DFT results

NaBeN (Cmce) was studied in r2SCAN+rVV10, where its magnetic moment per atom equals 0.00 μB per atom. Within r²SCAN, Hf2CN (R-3m) is found to have a magnetic moment per atom of 0.00 μB per atom. V3Co2Ni3Pt4 (I-4m2) was studied in r²SCAN, where its largest atom-resolved magnetic moment equals 1.95 μB, its magnetization equals 0.27 T, its magnitude of the spin polarisation of the Fermi-level density of states equals 23 % and its min(E_non-FM) − E_FM equals 2 meV per magnetic atom. Within HSE, Rb2Ti3Ru3Te6 (P-6) is found to have a calculated E_gap of 0.64 eV. Within r2SCAN+rVV10, KCdInSb2 (I-4m2) is found to have an E_form of -0.34 eV/atom. hexagonal Bi2Ge2Te5 was studied in r2SCAN+rVV10, where its bulk elastic modulus equals 35 GPa. Within DD-r2SCANH with spin-orbit coupling, Cs2CaSnBr6 (P21/c) is found to have a DD-r²SCANH E_g(min. direct) − E_g(fundamental) of 0.04 eV. Within DD-r2SCANH, Be2P3O6F7 (R32) is found to have a DD-r²SCANH E_g(min. direct) − E_g(fundamental) of 0.00 eV. Li2Ni3F12 (P-1) (element: Li) was studied in r²SCAN, where its hull distance of the fully Li-depleted structure equals 22 meV per atom. Within HSEsol, ZnSeS (P213) is found to have a calculated minimum vertical gap between the valence and conduction bands of 2.24 eV and a density of 5.25 g/cc. Na2ReCl6 (Fm-3m) was studied in r2SCAN+rVV10, where its volume per atom equals 24.2 Å^3/atom. MnHf(BO3)2 (R-3) was studied in r2SCAN+U, where its largest atom-resolved magnetic moment equals 4.34 μB, its magnetization equals 0.00 T and its min(E_non-FM) − E_FM equals -1 meV per magnetic atom. Within r²SCAN, Co6Fe3Si3O16 (C2) is found to have a largest atom-resolved magnetic moment of 3.61 μB, a magnetization of 0.94 T and a min(E_non-FM) − E_FM of -89 meV per magnetic atom. ThTeI2 (C2/m) (gap: HSE06, wavelength: 589, thickness: 500) was studied in r2SCAN+D4 with independent particles and HSE06's gap, at long wavelengths, where its long-wavelength refractive index (IPA) equals 2.64 and its long-wavelength birefringence in the independent-particle approximation equals 0.311. Lu4MgCo2Cd2 (P2/m) was studied in r²SCAN, where its volume per atom equals 21.6 Å^3/atom. Within r²SCAN, NiIr4 (I4/m) is found to have a density of 20.23 g/cc, a formation energy ΔE_cp relative to the most competing phases of 16 meV per atom, an E_coh of 6.62 eV/atom and a DOS at the Fermi level of 1.02 per eV per atom.